{"formula": "Cu₃Se₂", "sg": "R32", "xc": "HSE", "average DOS within approximately ±0.2 eV of the Fermi level [states/eV per atom]": 0.554}
{"formula": "Ca₈Co", "sg": "Fm3̄m", "xc": "DFT-LDA", "remark": "doubtful", "average DOS within approximately ±0.2 eV of the Fermi level [states/eV per atom]": 0.806}
{"formula": "ZrCuAl", "sg": "Imma", "xc": "DFT-LDA", "average DOS within approximately ±0.2 eV of the Fermi level [states/eV per atom]": 1.148}
{"formula": "rutile-type TaO₂", "case": "+1.5% [100] uniaxial strain", "xc": "r²SCAN", "average DOS within approximately ±0.2 eV of the Fermi level [states/eV per atom]": 0.353, "strain energy [meV/atom]": 1.397, "uniaxial stress (tension positive) [GPa]": 2.826}